Y at the Mo(110)/TiN(001) coincidence interface (1 solute per 0.84 nm², 12:10 surface unit cell match, twist angle 26.2°, TiN strain -1.9% and -4.1%) was studied in RPBE (remark: not checked against measurements; an idealized interface, with no sites tried inside the TiN), where its segregation energy from a substitutional site in bulk Mo (negative if bound) (most stable site) equals -1.61 eV.
An ordered monolayer of the carboxylic acid C9H18O2 (R-COOH → RCOO* + ½ H2, R = octyl) on adsorbate-free θ-phase TaN(0001) with Ta as the top layer (3.84 molecules/nm², 2 per cell) was studied in rev-vdW-DF2 (remark: not checked against measurements), where its work function of the uncoated surface equals 5.29 eV.
Within r²SCAN on r²SCAN+rVV10 geometries, γ-InSe (R3m) with Zn on 6.25% of the In sites (1.1×10²¹ cm⁻³) (bulk layered crystal, periodic array of neutral dopants, site beside 3 Se and 1 In (in its layer's lower half, along z), at the undoped r2SCAN+rVV10 lattice, site symmetry 3m) (remark: not checked against measurements; another form is close in energy, and other methods may prefer it) is found to have a change from spin-orbit coupling in the Fermi level's depth in the band (undoped host with as many holes in rigid bands) of 0.014 eV.
Within r2SCAN, manganese diffusion via vacancies in ZrC (zirconium carbide) (space group Fm3̄m) (occupying the C lattice site, associated with a missing C atom) (remark: not checked against measurements) is found to have a solute-vacancy binding energy (positive if they attract) of 0.24 eV.
Within LDA, sodium-doped tetragonal ZrO₂ (space group P42/nmc) with Na on 6.25% of its cation sites and compensating vacancies on 4.69% of its O sites (σ = 0, single SQS configuration, Zr₃₀Na₂O₆₁) (remark: not checked against measurements) is found to have a shortest edge of the pseudocubic cell of 5.043 Å, a middle edge of the pseudocubic cell of 5.045 Å and a longest edge of the pseudocubic cell of 5.079 Å.
Rhodium in an interstitial position (Rhᵢ) in 4H-silicon carbide (4H polytype, charge +1, spin 1, about C3v symmetry, nucleus: C with 4 Si at 1.85 to 2.04 Å and 1 Rh at 2.19 Å, 2.19 Å from the atom with the most spin, mean of 3 alike) was studied in HSE06 (remark: the ground state is unsure), where its principal ¹³C hyperfine value (smallest in size) equals 12.5 MHz, its principal ¹³C hyperfine value (middle in size) equals 12.8 MHz, its principal ¹³C hyperfine value (largest in size) equals 21.3 MHz and its core-polarization part of the isotropic ¹³C hyperfine coupling equals -1.46 MHz.
Gold in an interstitial position (Auᵢ) in wurtzite gallium nitride (net charge +2, electron spin 1/2, roughly Cs local symmetry) was studied in DD-PBE0 on HSE06 geometries, where its net spin on all the Au atoms equals 0.11 electrons, its net spin on all the Ga atoms equals -0.01 electrons and its net spin on all the N atoms equals 0.90 electrons.
Within LAK on r²SCAN geometries, GaAlAs2 (P-4m2) with Be on 12.5% of the Al sites (1.4×10²¹ cm⁻³) (ordered alloy, periodic array of neutral dopants, at the undoped r2SCAN lattice, no spin-orbit coupling) (remark: the same calculation in HSE06 missed its lab check) is found to have a computed change in the band gap on doping (between the host-like band edges) of -0.071 eV.
Within RPBE-D3//r²SCAN+rVV10, NH₂ on Ge(111) terminated by one H atom per surface Ge atom (coverage 0.80 per nm², reacted: NH3 (with H from the surface, unbound)) (remark: not checked against measurements; other products may be lower) is found to have a reactive adsorption energy from the gas (negative if exothermic) of -1.99 eV.
the reaction AlH3(N(CH3)3)* → AlH3* + N(CH3)3* on Mo(110) precovered with 2.9 (CH3)3CN per nm² (periodic surface cell of 1.75 square nanometres) was studied in harmonic transition-state theory on optB88-vdW//rev-vdW-DF2 (remark: the same calculation in rev-vdW-DF2 missed its lab check on clean surfaces' barriers; it may split as it lands; only an estimate, as no saddle converged; may be too fast, as any rise to the separated fragments isn't counted), where its log10 of the forward rate constant in s⁻¹ (200 °C) equals 2.8, its log10 of the forward rate constant in s⁻¹ (300 °C) equals 5.0 and its log10 of the forward rate constant in s⁻¹ (400 °C) equals 6.5.
gaseous MoO2(NH2)(iPr-amd)⁺ (doublet, cation of: amido(N,N'-diisopropylacetamidinato)dioxomolybdenum) was studied in ωB97X-D3(BJ), where its Hirshfeld spin population on the amido ligand equals 0.00 and its Hirshfeld spin population on the N,N'-diisopropylacetamidinato ligand equals 0.99.
Within RPBE, a single Fe adatom on bare TaC(100) (unreacted with the surface) (remark: the same calculation in r2SCAN+rVV10 missed its lab check) is found to have a binding energy against the free atom (positive if bound) of 2.61 eV.